Computed values

r²SCAN+D3(BJ)-ATM run on trigonal Zr3VIn2C2 [#156], (11-20) surface, 6.5 Å thick film finished: density of states N(E) averaged over approximately E_F ± 0.2 eV = 0.640 states/eV per atom
r²SCAN+rVV10 run on orthorhombic Ca3MnN4 [#31], Sc-for-Ca substitution (Sc(Ca)) (site 1 of 2), on 1 of 12 sublattice sites finished: density of states N(E) averaged over approximately E_F ± 0.4 eV = 0.262 states/eV per atom, DOS spin polarization near E_F = 99.96 %, total magnetization of the cell = 5 Bohr magnetons, largest atomic spin magnetic moment = 1.440 Bohr magnetons
hybrid DFT (HSE06) run on hexagonal CaPtSn [#189] finished: theoretical energy band gap = 0.0 eV
DFT (r2SCAN) run on orthorhombic HfSi2C3 [#44], (100) surface, 4.8 Å thick film finished: surface energy per unit area = 2.3 J/m²
DFT (PBEsol) run on orthorhombic Fe6Co3PtNi2 [#44], neutral Co-on-Ni antisite defect (Co(Ni)) (next to 4 Co and 8 Fe), 36 atoms/cell finished: average outward relaxation of the first-neighbor shell around the defect = 0.002 Å, maximum host-atom displacement = 0.014 Å
hybrid DFT (HSE06) run on anatase TiO2 [#141], (101) surface, 14.0 Å thick film finished: EA = 4.5 eV; vs observed: TiO2 (anatase, I41/amd): electron affinity = 4.1 eV (conduction band minimum relative to vacuum)
PET-OMAD-S (machine-learned potential) run on monoclinic ZrTaIr2Si2 [#11], Al-for-Si substitution (Al(Si)) (9-fold site), on 1 of 8 sublattice sites finished: ΔE_sub = 0.9 eV
mBEEF run on MgLaSn [P4/nmm], neutral Mg-on-Sn antisite, 24-atom cell, from the pure elements (remark: doubtful: it includes the strain energy of another functional's geometry) finished: energy of formation = 2.0 eV
GAM run on tetragonal CuPS3 [#136], Te-for-S substitution (Te(S)) (2-fold site), on 1 of 24 sublattice sites (remark: doubtful: it includes the strain energy of another functional's geometry) finished: ΔE_sub = 0.9 eV
v2-sregTM run on tetragonal Hf3Mn2Ag [#123], (110) surface, 8.8 Å thick film finished: density of states N(E) averaged over approximately E_F ± 0.2 eV = 0.997 states/eV per atom, DOS spin polarization near E_F = -40.81 %, largest atomic spin magnetic moment = 2.066 Bohr magnetons
vdW-DF run on tetragonal LaHf2Ir2 [#139], (100) surface, 4.5 Å thick film (remark: doubtful: it includes the strain energy of another functional's geometry) finished: surface energy per unit area = 1.7 J/m²
optB86b-vdW run on hexagonal SrCaNI [#186], Te-for-I substitution (Te(I)), on 1 of 8 sublattice sites (remark: doubtful: the moment doesn't fit the electron count, so bands are partly filled on this k-mesh) finished: total magnetization of the cell = 0.555 Bohr magnetons, largest atomic spin magnetic moment = 0.122 Bohr magnetons